DFT results

## diamond cubic Si (Fd-3m), Zn on Si's site next to interstitial O, net spin 0 μB at charge 0 and 1 μB at charge -1, in a metastable form at charge 0
HISS results
remark: such values missed their lab check
classical (Franck-Condon) emission energy for radiative electron capture at charge 0: 0.16 eV
vertical optical transition energy for electron ionization at q = -1: 0.95 eV
vertical PL energy, valence band hole captured by the defect at q = -1: 0.48 eV
vertical photoionization energy for hole emission from charge state 0: 1.27 eV

## an O vacancy near the interface of amorphous SiO2 on β-Ga2O3(-201), 5.8 Å into the amorphous SiO2 from interface 2, at a site bonded to 2 Si
HSE06 hybrid DFT results
remark: one site in one model; a metastable level; not converged with the cell's size; this method missed its lab check; includes rebonding
mass-weighted atomic displacement on charge capture or emission, ΔQ (+2/+1): 8.6 amu^½ Å

## monoclinic hafnium oxide (#14), Zr_{Hf}-Sc_{Hf} complex, charge +1, spin 1, about C1 symmetry, nucleus: Sc with 7 O at 2.11 to 2.21 Å, part of the defect, 2.16 Å from the atom with the most spin
PBEsol on HSE06 geometries results
remark: not checked against measurements; the sign means little, as η is near 1
scandium-45 quadrupole coupling constant (QCC): 7.67 MHz

## Si3N4 (silicon nitride) (#176), brittle cleavage on a (10-10) plane containing an interstitial hydrogen layer, β-Si3N4-type structure, 4.53 H per nm² or 1 per primitive cell of the plane, neutral cell, cut between atomic planes 1.24 Å apart, with Si outermost on both sides, with H in the crystal before cleaving
r2SCAN meta-GGA results
Bader charge on H: -0.04 e
d_min(H-N): 2.439 Å
magnetic moment on the H atom: 0.37 μB
sheet-normal dilatation: 0.02 Å

## amorphous oxide of Ga and Zn in the atomic ratio 2:1, Zn atom (bonded to 4 O; 2.70 Å from the defect) at an O vacancy holding two H (charge +2; as one H on metal and a hydroxyl; the missing O was bonded to 2 Ga and 1 Zn; nearest metals Ga at 1.7 Å, Zn at 2.0 Å, Ga at 2.5 Å, Zn at 2.9 Å and Ga at 3.1 Å)
r2SCAN meta-GGA results
remark: such values missed their lab check; a learned potential made the glass; includes a lasting rearrangement of the glass
⁶⁷Zn NQCC (C_Q): 21.4 MHz
quadrupole asymmetry parameter η: 0.73

## low-density a-InGaZnO4 model with ρ = 5.24 g·cm⁻³, Zn atom (neighbours O at 1.87 and 1.91 Å; nearest metal In at 2.91 Å; 1.84 Å from the defect) at an O vacancy with one H 3.8 Å away (charge 0; as H on metal; the missing O was bonded to 1 In and 2 Zn; the metals nearest to the vacant site are Zn at 1.8 Å, In at 1.9 Å, Zn at 2.1 Å, Zn at 2.5 Å and Zn at 3.2 Å)
r2SCAN meta-GGA results
remark: not checked against measurements; a learned potential made the glass; the isotropic part lacks core polarization; this form is never the stable one in HSE06
a_iso(⁶⁷Zn): 202 MHz
⁶⁷Zn hyperfine tensor eigenvalue closest to zero: 192 MHz
principal ⁶⁷Zn HFCC (middle in magnitude): 197 MHz
largest-magnitude principal component of the zinc-67 hyperfine interaction: 217 MHz

## gaseous Ni(N(CH3)2)(acac), acac: acetylacetonate
ωB97X-D3(BJ) results
dipole moment: 1.13 D

## unmodified TiN (100) surface, ordered monolayer of the alkyne C20H38 (R-C≡CH → RCC* + ½ H2, R = octadecyl), 3.2 molecules per square nanometre, with 2 in the computational cell
BEEF-vdW on rev-vdW-DF2 geometries results
remark: not checked against measurements
SAM formation energy per molecule vs the unfunctionalized surface and gas-phase precursor (negative if exothermic): -1.33 eV
bare-substrate work function: 3.14 eV

## InP (indium phosphide), P_{In}-Cd_{In} complex, charge -1, C1 symmetry, local vibrational mode: the 2nd highest of 10
r2SCAN meta-GGA results
wave number within the harmonic approximation: 391 1/cm
harmonic vibrational frequency (64-site supercell, single k-point): 392 1/cm

## θ-Al2O3 (C2/m), Hf on Al's site next to Si on Al's site, charge -1, spin 1/2, on the Al site with 4 O at a mean 1.77 Å and the Al site with 6 O at a mean 1.93 Å, about Cs symmetry, nucleus: Al with 6 O at 1.78 to 1.98 Å, 3.08 Å from the atom with the most spin, mean of 2 alike
HSE06 hybrid DFT results
remark: the isotropic part lacks core polarization
²⁷Al isotropic hyperfine coupling constant: 45.5 MHz
²⁷Al dipolar hyperfine coupling b (A∥ = a_iso + 2b): 1.73 MHz

## GaP (gallium phosphide), V_{P}-Zn_{Ga} complex, ground-state configuration in each charge state
HSE06 hybrid DFT results
remark: not checked against measurements
CTL (+2/0) referenced to the valence band edge, cell volume changed hydrostatically by -1.5%: 0.392 eV
CTL (+2/0) referenced to the valence band edge, cell volume changed hydrostatically by +1.5%: 0.607 eV
thermodynamic transition level +2/0 above the valence band edge for -2% biaxial strain on (001), in the most stable defect orientation: 0.208 eV
thermodynamic transition level +2/0 above the valence band edge for +2% biaxial strain on (001), in the most stable defect orientation: 0.504 eV
CTL (+2/0) from the valence band edge at -1% strain, [110] uniaxial loading, most favourable orientation: 0.374 eV
CTL (+2/0) from the valence band edge at +1% strain, [110] uniaxial loading, most favourable orientation: 0.503 eV

## Ir self-diffusion along the coincidence interface of Ir(111) with bcc Ta(110), 6:5 surface cells in registry, relative rotation 19.5°, tantalum strained by 0.8% and -1.3%
DFT (PBEsol) results
remark: the same calculation in r2SCAN missed its lab check; an idealized interface; metastable, as the host can rebuild around the defect; the defect probably lies lower away from the interface
energy of formation of an Ir self-interstitial: 2.76 eV

## the reaction CoCp2* → Co(cyclo[CCHCHCHCH])(Cp)* + H* on Co/Si-terminated CoSi(100) precovered with 1.9 (Cp) per nm², 1.56 nm² cell
r²SCAN+rVV10//rev-vdW-DF2 results
remark: the same calculation in rev-vdW-DF2 missed its lab check on clean surfaces' barriers; the energy of spin polarization is rev-vdW-DF2's; the slab's lower magnetic state isn't used
activation energy from the adsorbed reactant: 0.10 eV

## elementary step CH3CH(CH3)OH(ad) → CH3CH(CH3)O(ad) + H(ad) on acac-modified Ir(111) (ligand density 3.1 nm⁻²), 1.61 nm² cell, acac: acetylacetonate
RPBE//rev-vdW-DF2 results
remark: the layer has a lower arrangement that the search missed; the search may have missed a lower arrangement of the layer; it binds differently on the clean surface; the clean surface's cell may differ in width
difference in gas-referenced transition-state energy between the covered and clean surfaces (covered − clean): 1.61 eV

## ZrSiO4 (I41/amd), N on O's site next to N on O's site, charge +1, spin 1/2, about C1 symmetry, nucleus: O with 1 Si at 1.62 Å and 2 Zr at 2.09 to 2.42 Å, 2.64 Å from the atom with the most spin
HSE06 hybrid DFT results
remark: a lower, rearranged state exists
a_iso(¹⁷O): 0.65 MHz
anisotropic part b of the ¹⁷O hyperfine interaction (A∥ = a_iso + 2b): -4.84 MHz
eQV_zz/h at the ¹⁷O nucleus: -3.09 MHz
η: 0.88
spin density integrated over the atom's Voronoi cell: 0.027 electrons
site-projected net spin of p character (PAW sphere): 0.021 electrons

## an N dangling bond (backed by three Ga) near the interface of Si3N4 on GaN(1-100), 0.8 Å into the GaN from interface 1, total charge 0, reaction: N• + H2 → N-H + H
r2SCAN meta-GGA results
remark: one path at one site in one model; a doubtful saddle; an end point may not be fully relaxed; no saddle lies above both ends; only H's modes are counted; not checked against measurements
forward-barrier shift from zero-point motion with hydrogen: 0.000 eV
ZPE correction to the forward barrier (D): 0.000 eV
ΔZPE of the reverse barrier with hydrogen: -0.017 eV
ZPE correction to the reverse activation energy (D): -0.012 eV
change in reaction energy due to zero-point energy, for hydrogen: 0.017 eV
ΔZPE of reaction for D: 0.012 eV

## reaction HfCpNCl* → HfCpN* + Cl* on Hf/N-terminated HfN(100)
harmonic transition-state theory on optB88-vdW//rev-vdW-DF2 results
remark: the same calculation in rev-vdW-DF2 missed its lab check on barriers
log10 of the forward rate constant in s⁻¹ at 200 °C: 4.6
log10 of the forward rate constant in s⁻¹ at 300 °C: 6.0
log10 of the forward rate constant in s⁻¹ at 400 °C: 7.0
log10 of the reverse rate constant in s⁻¹ at 300 °C, per site at unit coverages: 8.0

## free-standing (100) slab of antipolar orthorhombic (Pbca) Hf0.5Zr0.5O2 with 6 cation layers, Miller indices referred to a 10.0 × 5.2 × 5.1 Å cell, alternating Hf and Zr planes, 2 HCl adsorbed per 27 Å² cell on each surface
one-shot HSE06 on r²SCAN+rVV10 orbitals and geometries results
remark: not checked against measurements
surface energy per unit area (mean of both faces, relative to the crystal and free HCl at 0 K): -0.1 J/m2
energy with respect to the bulk monoclinic (P21/c) phase and isolated HCl at 0 K: 16.6 meV per cation
parent-crystal ΔE vs. bulk monoclinic (P21/c): 54.8 meV per cation

## GaAs (F-43m) with Sb replacing 3.12% of the As atoms (6.9×10²⁰ cm⁻³), periodically doped with neutral impurities, r2SCAN cell parameters from before doping, excluding SOC
TASK on r²SCAN geometries results
remark: not checked against measurements
conduction band energy at the L point with respect to the CBM in the pristine host: 0.337 eV
shift of the L-point conduction band valley relative to EC after doping: 0.000 eV

## OSiMe3- and OH-terminated amorphous SiO2 (2.1 and 2.1 per nm², respectively), reacted O2 (turned into CH3O2 (with CH3 from the slab, on Si)), θ = 0.69 nm⁻²
r²SCAN on r²SCAN+rVV10 geometries results
remark: one small patch, and a learned potential made the glass; the surface is metastable, as it has a lower form; other products may be lower
adsorbate-induced VL shift vs. the surface before adsorption: 0.11 eV

## atomic sulfur adsorbed on the Al–Ru-terminated (110) surface of RuAl, 1.3 × 10¹⁴ S atoms/cm², lowest-energy position
BEEF-vdW on rescaled rev-vdW-DF2 geometries results
remark: the same calculation in rev-vdW-DF2 missed its lab check on pure metals
ΔE_S = E(S*) − E(*) − [E(H2S, gas) − E(H2, gas)]: -2.00 eV

## amorphous oxide of Ga and Zn in the atomic ratio 1:2, O atom (bonded to 3 Zn; 3.71 Å from the defect) at interstitial H (charge +1; as a hydroxyl; nearest metals Zn at 2.4 Å, Zn at 2.5 Å, Zn at 2.6 Å, Zn at 3.2 Å and Zn at 3.2 Å)
r2SCAN meta-GGA results
remark: such values missed their lab check; a learned potential made the glass
nuclear quadrupole coupling constant C_Q of ¹⁷O: 3.67 MHz
quadrupole asymmetry parameter η: 0.55

## zinc-blende BP (F-43m), interstitial Ni, neutral
PBEsol (partly with r²SCAN force constants) + T-matrix results
remark: not checked against measurements
lowest phonon scattering resonance frequency (sharp or broad) from phase-shift analysis: 3.0 THz

## amorphous oxide of In and Zn in the atomic ratio 5:1, In atom (neighbours O at 2.07, 2.14, 2.15, 2.15 and 2.19 Å; nearest metal Zn at 3.02 Å; 2.54 Å from the defect) at an O vacancy (charge +2; the missing O was bonded to 2 In and 1 Zn; nearest metals Zn at 2.1 Å, In at 2.5 Å, In at 2.5 Å, Zn at 2.6 Å and In at 3.4 Å)
LAK on r²SCAN geometries results
remark: such values missed their lab check, which had only other elements; a learned potential made the glass
quadrupole coupling constant C_Q of ¹¹⁵In: -245 MHz
quadrupole asymmetry parameter η: 0.57

## bond scission in Ta(CH3)3Cl2* yielding Ta(CH2)(CH3)2Cl2* + H* on Al-terminated Al3Ta(110) after adsorption of an additional 17.2 Al atoms nm⁻², supercell area of 1.4 nm²
harmonic transition-state theory on r²SCAN+rVV10//rev-vdW-DF2 results
remark: the same calculation in rev-vdW-DF2 missed its lab check on clean surfaces' barriers; the barrier may be too high, as the path starts above the reactants' lowest state; a lower path, on which other bonds change too, may exist; may be too fast, as any rise to the separated fragments isn't counted
log10 of the forward rate constant in s⁻¹ at 200 °C: -2.4
log10 of the forward rate constant in s⁻¹ at 300 °C: 0.1
log10 of the forward rate constant in s⁻¹ at 400 °C: 1.8
reactive sticking coefficient at 300 °C (log10): -13.3

## 4H-silicon carbide (#186), Si_{C}-Cl_{C} complex, 4H phase, S = 1/2 center at the C h site and C k site, net charge +2 e, local symmetry close to Cs
DD-PBE0 on HSE06 geometries results
net spin magnetization summed over all C sites: 0.27 electrons
net spin magnetization summed over all Cl sites: 0.02 electrons
net spin magnetization summed over all Si sites: 0.71 electrons

## SiH2Cl2* → SiH2Cl* + Cl* on Si-terminated CoSi2(111) with 3.4 EtCp nm⁻² preadsorbed, supercell area of 1.49 nm²
r²SCAN+rVV10//rev-vdW-DF2 results
remark: the same calculation in rev-vdW-DF2 missed its lab check on clean surfaces' barriers; the layer has a lower arrangement that the search missed; only an estimate, as no saddle converged
activation energy from the adsorbed reactant: 2.00 eV
apparent activation energy relative to the gas-phase reactant: 1.59 eV

## beta-Ga2O3 (010) (clean surface), C atom (bonded to 3 H and N; 2.3 Å above the adsorbate-free surface's top heavy atom) of intact adsorbed HfCp(NMe2)3, θ = 0.73 nm⁻²
PBEsol ΔSCF on r²SCAN+rVV10 geometries results
remark: not checked against measurements; the surface is metastable, as it has a lower form; partly dissociated, with a bond stretched by over 18%; a bond of the surface opens
XPS C 1s chemical shift referenced to C bonded to 3 H and one N in gaseous tris(dimethylamido)cyclopentadienylhafnium: -0.27 eV

## VOCl3 + BCl3 → V(BCl2O)Cl4 (addition, gas phase)
transition-state theory with Eckart tunneling on ωB97M-V//ωB97X-D3(BJ) results
remark: not checked against measurements; may be far slower at low pressure
log10 rate constant (cm3 molecule-1 s-1, 100 °C, high-P limit): -25.5
log10 rate constant (cm3 molecule-1 s-1, 200 °C, high-P limit): -23.4
log10 rate constant (cm3 molecule-1 s-1, 300 °C, high-P limit): -22.0
log10 rate constant (cm3 molecule-1 s-1, 400 °C, high-P limit): -20.9

## TiSi2O6 in the amorphous state, reaction Si-O + NH3 → Si-NH2 + H-O of one molecule with one Si-O bond, for one representative 1.61 Å Si–O bond, attacked Si coordinated by 4 O, leaving O by 2 Si, Si–O–Si angle 134°
PBE0-D3(BJ) on r²SCAN+rVV10 geometries results
remark: a learned potential made the glass; the attacked bond doesn't fully break
computed gamma-point energy gap of the simulation cell at the TS geometry: 5.51 eV
computed Γ–Γ gap of the periodic cell in the product configuration: 5.81 eV

## reaction AlI4* → AlI3* + I* on Al-terminated D023-ZrAl3(110)
RPBE//rev-vdW-DF2 results
remark: no saddle, as the path falls straight to the products
barrier along the proposed path, relative to the adsorbed reactant: 0.40 eV

## Co_i in amorphous AlN, q = 0 e, averaged over the simulation cells
PBEsol on r²SCAN geometries results
remark: not checked against measurements; a learned potential made the glass; a lower path may be missing
activation barrier for moving 10 Å from the ground-state site: 2.61 eV